Calculated properties

| formula | system | functional | shortest bond length O-Mg [Å] | longest bond length O-Mg [Å] | bond length O-Si (to the adsorbate) [Å] |
|---|---|---|---|---|---|
| clean MgO(100) | surface O atom (bonded to 5 Mg, and to Si of the adsorbate; 0.2 Å above the adsorbate-free surface's top heavy atom) beside intact adsorbed SiH3(NiPr2), θ = 0.71 nm⁻² | r2SCAN+rVV10 | 2.18 | 2.30 | 1.73 |